Computed values

Crystal; Symmetry; System; Functional; Remark; Result
SrCo2Ge2; I4/mmm; dilute P solute; r2SCAN meta-GGA; it replaces Ge; "dissolution energy at saturation 0.08 eV; volume change ΔV -3.5 Å³ per solute atom"
wurtzite GaP; P63mc; Mn on Ga's site; r2SCAN with HSE06 band edges; -; "no. of unpaired e⁻ (charge 0) 4; no. of unpaired e⁻ (charge -1) 5"